DFT results

La₂Ir₄CuGa₃ in P4̄m2, #115, neutral iridium-site vacancy (site 1 of 3), relative to the pure elements, supercell of 30 atoms
functional: HSE06 hybrid DFT
remark: doubtful: it includes the strain energy of another functional's geometry
formation energy E_f: 1.76 eV

V₂Pt₃ in I4/mmm, #139, neutral boron interstitial defect, in the platinum-rich limit, using a cell of 25 atoms
functional: HSE06 hybrid DFT
remark: doubtful: it includes the strain energy of another functional's geometry
formation energy E_f: 0.86 eV

V6MoFe in Pm-3, neutral Mo vacancy, 32-atom cell, from the pure elements
functional: DFT (PBEsol)
formation energy E_f: 2.66 eV

Lu₂Si₂O₇ in P4₁2₁2, #92, neutral oxygen-site vacancy (site 2 of 4), relative to the pure elements, supercell of 44 atoms
functional: rSCAN
remark: doubtful: it includes the strain energy of another functional's geometry
formation energy E_f: 6.66 eV

Rb₂Se₅ in C2/m, #12, neutral rubidium-site vacancy, in the selenium-rich limit, using a cell of 28 atoms
functional: OFR2
formation energy E_f: 0.65 eV

Ag₃GaBi₃S₈ in R3̄m, #166, neutral gallium self-interstitial, relative to the pure elements, supercell of 30 atoms
functional: DFT (PBEsol)
formation energy E_f: -0.75 eV

AuInSb in F4̄3m, #216, neutral antimony-site vacancy, relative to the pure elements, supercell of 48 atoms
functional: r2SCAN meta-GGA
remark: doubtful
formation energy E_f: -0.60 eV

Sn₂PtSe₆ in P3̄1m, #162, neutral platinum-on-tin antisite defect, relative to the pure elements, supercell of 27 atoms
functional: r2SCAN+rVV10
formation energy E_f: 0.16 eV

Hf3S4Te2 in P-3m1, neutral Te-on-Hf antisite (3-fold site), 36-atom cell, from the pure elements
functional: rVV10
formation energy E_f: 4.05 eV

HfGeSi₂O₈ in Immm, #71, neutral silicon-on-hafnium antisite defect, relative to the pure elements, supercell of 48 atoms
functional: DFT (PBEsol)
formation energy E_f: 1.50 eV

RhPdGa in I4mm, #107, neutral rhodium-on-gallium antisite defect, relative to the pure elements, supercell of 27 atoms
functional: PET-MAD-S 1.6 (machine-learned potential)
formation energy E_f: 2.12 eV

MgHgS₂ in Pmc2₁, #26, neutral magnesium-site vacancy, relative to the pure elements, supercell of 32 atoms
functional: DFT (PBEsol)
remark: doubtful
formation energy E_f: 5.54 eV

LaAu₆ in C2/c, #15, neutral lanthanum-on-gold antisite defect (site 2 of 3), in the gold-rich limit, using a cell of 28 atoms
functional: HSE06 hybrid DFT
remark: doubtful: it includes the strain energy of another functional's geometry
formation energy E_f: 2.43 eV

Sr₂Rh₅Ge₄ in Fmmm, #69, neutral germanium-site vacancy, relative to the pure elements, supercell of 33 atoms
functional: HSE06 hybrid DFT
remark: doubtful: it includes the strain energy of another functional's geometry
formation energy E_f: 2.74 eV

Ni₆AgS₈ in R3̄, #148, neutral sulfur-site vacancy (next to 1 Ag and 3 Ni), relative to the pure elements, supercell of 30 atoms
functional: r2SCAN+rVV10
remark: doubtful: it includes the strain energy of another functional's geometry
formation energy E_f: 1.42 eV

CaMo₆Te₆ in P6̄, #174, neutral calcium-on-molybdenum antisite defect (site 1 of 2), relative to the pure elements, supercell of 26 atoms
functional: PET-OMat-S (machine-learned potential)
formation energy E_f: 0.68 eV